First-principles data

ordered KNaZn1.5Cd0.5BiSb (space group #8) by DFT (PBEsol) => enthalpy of mixing ΔH_mix from the P3m1 end members KNaCd2BiSb and KNaZn2BiSb 8.113 meV per atom
ordered KNaZn0.5Cd1.5BiSb (space group #8) by DFT (LDA) (remark: doubtful: it includes the strain energy of another functional's geometry) => enthalpy of mixing ΔH_mix from the P3m1 end members KNaCd2BiSb and KNaZn2BiSb -0.721 meV per atom